DFT results

Ir3PtCu4 (C2/m), Au substituting for Cu (next to 6 Cu and 6 Ir), 1 in 16
functional: PET-OMat-S (machine-learned potential)
substitution energy: 0.23 eV

rock-salt CHf, Bi_Hf, 1 in 16
functional: rev-vdW-DF2
remark: doubtful: it includes the strain energy of another functional's geometry
substitution energy: 8.06 eV

Hf6In2Ru (P-62m, hexagonal), Zn_In, 1 in 6
functional: r2SCAN+SOC
remark: doubtful: it includes the strain energy of another functional's geometry
substitution energy: 0.48 eV

CuNbRu (I4mm, tetragonal), Ta_Nb, 1 in 9
functional: rev-vdW-DF2
remark: doubtful: it includes the strain energy of another functional's geometry
substitution energy: -0.21 eV

CaMgLa2 (P4/mmm), Ta substituting for Ca, 1 in 8
functional: LDA
remark: doubtful: it includes the strain energy of another functional's geometry
substitution energy: 1.88 eV

clinopyroxene MgGeO3 (C2/c), Ca substituting for Mg (site 2 of 2), 1 in 8
functional: r²SCAN
substitution energy: -0.48 eV

AgRh2Zr2 (P4/mbm, tetragonal), Ti_Zr, 1 in 12
functional: GGA-PBEsol
substitution energy: 0.31 eV

YB4 (P4/mbm), La substituting for Y, 1 in 8
functional: r2SCAN+SOC
substitution energy: 0.36 eV

Al2As3In4P3 (Pmm2, orthorhombic), Sn_P (site 2 of 3), 1 in 6
functional: GGA-PBEsol
substitution energy: 1.84 eV

ZnAl2O4 spinel (Fd-3m), Ca substituting for Zn, 1 in 8
functional: r2SCAN+rVV10
substitution energy: -1.94 eV

ScNi4Ga (F-43m), Co substituting for Ni, 1 in 16
functional: HSE06
substitution energy: 1.03 eV

Nb5Te4 (I4/m), Ir substituting for Nb (7-fold site), 1 in 15
functional: MACE-MPA-0 (machine-learned potential)
substitution energy: 0.56 eV